Within HSE06, the GdTa$_3$O$_9$(1 0 $\bar{1}$) surface (P2$_1$/m, No. 11) (terminated by 2 O over Gd and O, from the bulk band edges) is found to have a conduction band minimum below the vacuum level of 2.16 eV.

Within HSE06, the (100) surface of CaSeO4 (Cmce) (ending in O over CaSeO2, from the bulk band edges) is found to have a conduction band minimum below the vacuum level of 3.22 eV.

Within HSE06, the ThTi$_2$O$_6$(1 1 0) surface (C2/c, No. 15) (terminated by O over O and ThTiO, from the bulk band edges) is found to have a conduction band minimum below the vacuum level of 2.64 eV.

Within r2SCAN+U, the K$_4$Fe$_2$O$_5$(0 1 1) surface (P2$_1$/c, No. 14) (terminated by O over K, from the bulk band edges) is found to have a conduction band minimum below the vacuum level of 0.19 eV.

the ZrMo$_2$O$_8$(1 1 $\bar{1}$) surface (C2/c, No. 15) (terminated by 2 O over O, from the bulk band edges) was studied in r²SCAN, where its conduction band minimum below the vacuum level equals 5.27 eV.

The (010) surface of YCrS3 (Pnma) (ending in half a plane of Cr over S, from the bulk band edges) was studied in HSE06, where its conduction band minimum below the vacuum level equals 4.34 eV.

Within r²SCAN, the La3GaOS5 (101) surface (#62) (outermost layer LaGaS2, subsurface S, from the bulk band edges) is found to have a conduction band minimum below the vacuum level of 4.29 eV.

the GeF$_2$(2 1 1) surface (Pnma, No. 62) (terminated by half a plane of F over F, from the bulk band edges) was studied in HSE06, where its conduction band minimum below the vacuum level equals 2.35 eV.

The (10-10) surface of RbMgCl3 (P63/mmc) (ending in Rb2Cl2 over 2 Cl, from the bulk band edges) was studied in r2SCAN+rVV10, where its conduction band minimum below the vacuum level equals 0.78 eV.

Within HSE06, the (110) surface of ZnInGaSe4 (I-4) (ending in half a plane of InSe2 over Se, from the bulk band edges) is found to have a conduction band minimum below the vacuum level of 4.42 eV.

Within HSE06, the BiAsTe$_3$(1 0 0) surface (P2$_1$/m, No. 11) (terminated by Te over AsTe, from the bulk band edges) is found to have a conduction band minimum below the vacuum level of 4.44 eV.

the Mg$_6$Bi$_2$PN(1 1 1) surface (Fm$\bar{3}$m, No. 225) (terminated by half a plane of P over Bi, from the bulk band edges) was studied in r²SCAN, where its conduction band minimum below the vacuum level equals 4.53 eV.

the Sn$_2$TeSe$_6$(4 0 $\bar{1}$) surface (C2/m, No. 12) (terminated by Se over Te, from the bulk band edges) was studied in HSE06, where its conduction band minimum below the vacuum level equals 5.07 eV.

the ZnS(10$\bar{1}$0) surface (P3m1, No. 156) (terminated by Zn$_2$S$_2$ (out of Zn$_3$S$_3$) over Zn$_3$S$_3$, from the bulk band edges) was studied in HSE06, where its conduction band minimum below the vacuum level equals 3.41 eV. Experimentally, ZnS (phase not stated) has an electron affinity of 3.9 eV (300 K).

Within r²SCAN, the Pb$_2$ZrTiO$_6$(0 1 0) surface (Cm, No. 8) (terminated by half a plane of O over Pb$_2$ZrTiO$_2$, from the bulk band edges) is found to have a conduction band minimum below the vacuum level of 3.21 eV.

Within HSE06, the InGaN$_2$(1 0 0) surface (Pmc2$_1$, No. 26) (terminated by GaN over InN, from the bulk band edges) is found to have a conduction band minimum below the vacuum level of 4.94 eV.

the Cu$_3$POSe$_3$(0 0 1) surface (Cm, No. 8) (terminated by half a plane of Cu over Se, from the bulk band edges) was studied in HSE06, where its conduction band minimum below the vacuum level equals 3.72 eV.

Within r2SCAN+rVV10, the (001) surface of SbAsO4 (P21/m) (ending in Sb over 2 O, from the bulk band edges) is found to have a conduction band minimum below the vacuum level of 2.65 eV.

the Ge$_2$TeSe(1 0 0) surface (Pmc2$_1$, No. 26) (terminated by GeTe over GeSe, from the bulk band edges) was studied in r2SCAN+rVV10, where its conduction band minimum below the vacuum level equals 4.33 eV.

The (001) surface of HfTi2Ni4Sb4 (I-42m) (ending in half a plane of Ni over Sb, from the bulk band edges) was studied in HSE06, where its conduction band minimum below the vacuum level equals 3.64 eV.

Within HSE06, the (01-1) surface of CuCr2O6 (P-1) (ending in O over Cr, from the bulk band edges) is found to have a conduction band minimum below the vacuum level of 6.41 eV.

Within r2SCAN+rVV10, the MgHg$_2$Se$_3$(0 1 0) surface (Imm2, No. 44) (terminated by HgSe over MgSe, from the bulk band edges) is found to have a conduction band minimum below the vacuum level of 5.58 eV.

Within r2SCAN+U, the (001) surface of Fe2TiO5 (Cmcm) (ending in Fe over O, from the bulk band edges) is found to have a conduction band minimum below the vacuum level of 3.28 eV.

Within HSE06, the Zn$_2$Sn$_2$As$_3$P(1 1 0) surface (C2, No. 5) (terminated by half a plane of As over Zn, from the bulk band edges) is found to have a conduction band minimum below the vacuum level of 3.92 eV.